r²SCAN gives O4 S1 Te1 [Cc] (remark: signs depend on the cell's orientation) a piezoelectric strain coefficient (d31) of 30.1 pC/N, a piezoelectric strain coefficient (d32) of -13.9 pC/N, a piezoelectric strain coefficient (d33) of -23.8 pC/N and a piezoelectric strain coefficient (d35) of -124 pC/N. r²SCAN gives the sodium gallium chromium oxide NaGaCr2O8 [C2/m] a computed least direct gap of 2.55 eV. r²SCAN predicts that the lanthanum bismuth aluminum oxide LaBiAl2O6 [Imm2] has a largest Pockels coefficient of 35.8 pm/V, a largest n3r of 394 pm/V and a largest n3r over the permittivity along the field of 6.56 pm/V. r2SCAN+U predicts that Mn1 O6 Se2 [P21/c] has a vibrational free energy (50 K) of 74 meV/atom, a vibrational free energy (100 K) of 73 meV/atom, a vibrational free energy (200 K) of 64 meV/atom, a vibrational free energy (298 K) of 49 meV/atom, a vibrational free energy (600 K) of -32 meV/atom and a vibrational free energy (1000 K) of -194 meV/atom. r2SCAN+SOC predicts that holes in Sb2 Se1 Te2 [R3m] (remark: The undoped crystal's own electrons and holes change the coefficient by 10 μV/K or more up to 10¹⁸ per cm³ at 300 K, up to 10¹⁹ at 600 K and up to 10²⁰ at 900 K, and the second set's often at heavier doping and lower temperature too. Those values hang on the gap, and on giving electrons and holes the same relaxation time. r2SCAN usually makes a gap too narrow. HSE06 gives these bands a gap of 0.28 eV) has a Seebeck coefficient at 900 K (doping 1e+18 per cm³) of 19 μV/K, a Seebeck coefficient at 900 K (doping 1e+19 per cm³) of 92 μV/K, a Seebeck coefficient at 900 K (doping 1e+20 per cm³) of 238 μV/K and a Seebeck coefficient at 900 K (doping 1e+21 per cm³) of 110 μV/K. r2SCAN+rVV10 predicts that the gallium sulfide Ga2S3 [Cm] has a mean on site force constant (Ga) of 190 N/m and a mean on site force constant (S) of 156 N/m. HSE06+SOC gives electrons in La3AgGeS7 [P63] a highest power factor over relaxation time (300 K) of 7.1 ×10¹⁰ W/(m K² s), a highest power factor over relaxation time (600 K) of 13 ×10¹⁰ W/(m K² s) and a highest power factor over relaxation time (900 K) of 17 ×10¹⁰ W/(m K² s). r2SCAN+SOC gives holes in hexagonal BaZrSe3 [P63/mmc] (remark: The undoped crystal's own electrons and holes change the coefficient by 10 μV/K or more up to 10¹⁹ per cm³ at 300 K, up to 10²⁰ at 600 K and up to 10²⁰ at 900 K, and the second set's often at heavier doping and lower temperature too. Those values hang on the gap, and on giving electrons and holes the same relaxation time. r2SCAN can close a real gap. HSE06 gives these bands a gap of 0.02 eV) a Seebeck coefficient at 600 K (doping 1e+18 per cm³) of 6 μV/K, a Seebeck coefficient at 600 K (doping 1e+19 per cm³) of 22 μV/K, a Seebeck coefficient at 600 K (doping 1e+20 per cm³) of 136 μV/K and a Seebeck coefficient at 600 K (doping 1e+21 per cm³) of 121 μV/K. r2SCAN+rVV10 predicts that Ag1 Ge1 La3 Te7 [P63] (at 600 K) has a frequency below which heat is carried (50%) of 24 cm-1 and a frequency below which heat is carried (90%) of 64 cm-1. r²SCAN gives the barium strontium tantalum oxide BaSrTa2O7 [Immm] a rms displacement along one axis at 0 K (Ba) of 0.038 Å, a rms displacement along one axis at 0 K (Sr) of 0.040 Å, a rms displacement along one axis at 0 K (Ta) of 0.027 Å and a rms displacement along one axis at 0 K (O) of 0.058 Å. r²SCAN predicts that the barium hafnium titanium oxide Ba2HfTiO6 [P4mm] has a mean phonon frequency (Ba) of 110 cm-1, a mean phonon frequency (Hf) of 163 cm-1, a mean phonon frequency (Ti) of 318 cm-1 and a mean phonon frequency (O) of 385 cm-1. HSE06+SOC gives holes in Ag3 S1 Se3 V1 [R3m] a highest power factor over relaxation time (with a coefficient of at least 100 microvolt per K, 300 K) of 15 ×10¹⁰ W/(m K² s). r²SCAN predicts that Ba3 O9 Te2 [R-3c] (at 300 K) has a lattice thermal conductivity within one 100 nm grain (a) of 0.82 W/(m K), a lattice thermal conductivity within one 100 nm grain (b) of 0.82 W/(m K) and a lattice thermal conductivity within one 100 nm grain (c) of 1.3 W/(m K). r2SCAN+rVV10 and r2SCAN gives MgHgSe2 [Pmn21] a largest longitudinal e of 0.34 C/m², a largest longitudinal d of 8.7 pC/N, a largest shear d of 19.2 pC/N, a size of hydrostatic d of 1.0 pC/N, a largest longitudinal g of 73.5 mV m/N and a largest thickness coupling k2 of 1.3 %. r2SCAN+rVV10 and r2SCAN predicts that MgCdSeS [P3m1] has a mean longitudinal polar phonon of 37 meV. r²SCAN gives Cs1 I1 O3 [R3m] (remark: signs depend on the cell's orientation) a Pockels coefficient (r33) of -3.99 pm/V, a Pockels coefficient (r51) of -2.64 pm/V, a Pockels coefficient (r13) of -2.21 pm/V and a Pockels coefficient (r22) of 1.65 pm/V.